First-principles data

rhombohedral NaLuSe2 (R-3m, No. 166)
functional: HSE06
theoretical bandgap energy: 2.79 eV

VPd3Cu2, (101) thin film, approximately 13 Å in thickness, {301}-oriented in the parent tetragonal frame, silver in place of the outermost copper
functional: HSE06
theoretical bandgap energy: 0.00 eV

monoclinic In2Sb4S8ClF (Cm, No. 8)
functional: PBE0
theoretical bandgap energy: 2.74 eV

Sr3Zn3SiGe2 (R32)
functional: PBEsol
theoretical bandgap energy: 0.00 eV

Fe3Al (P63/mmc)
functional: PBEsol
theoretical bandgap energy: 0.00 eV
measured: Fe3Al (Fm-3m): band gap = 0 eV (metallic, no gap)

orthorhombic AgAuSn2 (Pnnm, No. 58)
functional: WC
theoretical bandgap energy: 0.00 eV

monoclinic ordered In0.6Al0.4P0.6Sb0.4 (Cm, No. 8)
functional: HSE06
theoretical bandgap energy: 0.30 eV

triclinic ordered Zn0.75Cd0.25GeN2 (P1, No. 1)
functional: HSE06
theoretical bandgap energy: 3.02 eV

Ta2Te2Se (C2/m), sheet, 1 layer
functional: HSE06+D3(BJ)
theoretical bandgap energy: 0.00 eV

rhombohedral SnPS3 (R-3, No. 148)
functional: HSEsol
theoretical bandgap energy: 2.05 eV

orthorhombic LiCuIn4P2S4 (Pmn21, No. 31)
functional: HSE06
theoretical bandgap energy: 1.40 eV

La2NiAl4Ge2 (I4/mmm), (101) surface, 8.3 Å film
functional: HSE06
theoretical bandgap energy: 0.00 eV